DFT results

Task: estimate the PBEsol ΔSCF on r²SCAN+rVV10 geometries result for a surface Ru atom (bonded to H and 9 Ru, and to C of the adsorbate; level with the adsorbate-free surface's top heavy atom; one of 4 alike) beside intact adsorbed Mo(C6H6)2 on bare Ru(0001) (coverage 0.99 per nm²) (remark: its lab check passed, but had no case like this; partly dissociated, with a bond stretched by over 18%; at best metastable, as a reacted form is lower).
Answer: core-level Ru 3d5/2 binding energy (from the Fermi level, calibrated to one measured line) 279.69 eV and core-level Ru 3d5/2 binding-energy shift (relative to the substrate's own line) -0.30 eV

Q: What does PBEsol ΔSCF on r²SCAN+rVV10 geometries give for a surface Ru atom (bonded to 6 Al and 4 Ru, and to Cl of the adsorbate; 0.1 Å above the adsorbate-free surface's top heavy atom; one of 2 alike) beside adsorbed atomic Cl on pristine RuAl(110) (coverage 1.00 per nm²) (remark: its lab check passed, but had no case like this; its calibration, in a metal, may not carry over)?
A: The core-level Ru 3d5/2 binding energy (from the Fermi level, calibrated to one measured line) is 278.69 eV.